{"compound": "TaPtCuZn", "space_group": "F-43m", "system": "Fe substituting for Pt, 1 in 8", "method": "PET-OMat-S (machine-learned potential)", "ΔE_sub [eV]": 1.40}
{"compound": "MAX-phase GaTi2N", "system": "substitutional W impurity at the Ga site (W_Ga), 1 out of 8", "method": "DFT (PBEsol)", "ΔE_sub [eV]": 2.24}
{"compound": "MoTaN", "space_group": "No. 129", "system": "substitutional Cl impurity at the N site (Cl_N), 1 out of 8", "method": "HSE06 hybrid DFT", "ΔE_sub [eV]": 5.69}
{"compound": "Ga4As3Bi", "space_group": "C2", "system": "Al substituting for Ga (next to 2 As and 2 Bi), 1 in 24", "method": "r²SCAN+D4", "remark": "doubtful: it includes the strain energy of another functional's geometry", "ΔE_sub [eV]": -0.10}
{"compound": "ZrLaNO2", "space_group": "No. 62", "system": "substitutional P impurity at the N site (P_N), 1 out of 8", "method": "r²SCAN+D3(BJ)", "remark": "doubtful: the cell isn't fully relaxed", "ΔE_sub [eV]": 2.37}
{"compound": "ZnLa2Mg", "space_group": "No. 123", "system": "substitutional Hf impurity at the La site (Hf_La), 1 out of 16", "method": "PET-OMat-S (machine-learned potential)", "ΔE_sub [eV]": 1.20}
{"compound": "Hf3Cu4Si4", "space_group": "C2/m", "system": "In substituting for Si (3-fold site), 1 in 12", "method": "SG4", "remark": "doubtful: it includes the strain energy of another functional's geometry", "ΔE_sub [eV]": 1.86}
{"compound": "Sn2Ag5Au5", "space_group": "No. 12", "system": "substitutional Cd impurity at the Au site (Cd_Au) (next to 7 Ag, 3 Au and 2 Sn), 1 out of 15", "method": "DFT (PBEsol)", "ΔE_sub [eV]": -0.03}
{"compound": "niobium tetratelluride", "space_group": "No. 15", "system": "substitutional Fe impurity at the Nb site (Fe_Nb), 1 out of 6", "method": "N12", "remark": "doubtful: it includes the strain energy of another functional's geometry", "ΔE_sub [eV]": 2.45}
{"compound": "YSc5InN7", "space_group": "Cm", "system": "C substituting for N (site 3 of 7), 1 in 28", "method": "DFT (PBEsol)", "ΔE_sub [eV]": 3.86}
{"compound": "Al3PAsSb", "space_group": "No. 156", "system": "substitutional Ge impurity at the Sb site (Ge_Sb), +2.4% biaxial strain in the (0001) plane (indexed on the ordered cell), 1 in 4", "method": "PET-OMat-S (machine-learned potential)", "ΔE_sub [eV]": 0.62}
{"compound": "Al4Cu2Ag", "space_group": "No. 107", "system": "substitutional Mn impurity at the Cu site (Mn_Cu) (next to 8 Al and 4 Cu), 1 out of 10", "method": "DFT-LDA", "remark": "doubtful: it includes the strain energy of another functional's geometry", "ΔE_sub [eV]": 0.30}
{"compound": "L12 TiPt3", "space_group": "Pm-3m", "system": "La substituting for Ti, 1 in 8", "method": "r2SCAN meta-GGA", "remark": "doubtful", "ΔE_sub [eV]": 0.57}
{"compound": "InTi3N", "space_group": "No. 166", "system": "substitutional Ag impurity at the Ti site (Ag_Ti), 1 out of 21", "method": "r2SCAN meta-GGA", "ΔE_sub [eV]": 2.11}
{"compound": "InCuBrI3", "space_group": "No. 1", "system": "substitutional Al impurity at the In site (Al_In), 1 out of 5", "method": "HSE06 hybrid DFT", "remark": "doubtful: it includes the strain energy of another functional's geometry", "ΔE_sub [eV]": -0.84}
{"compound": "orthorhombic copper germanate", "space_group": "No. 51", "system": "substitutional Te impurity at the Ge site (Te_Ge), 1 out of 6", "method": "r²SCAN+rVV10", "remark": "not the ground state; doubtful", "ΔE_sub [eV]": 3.84}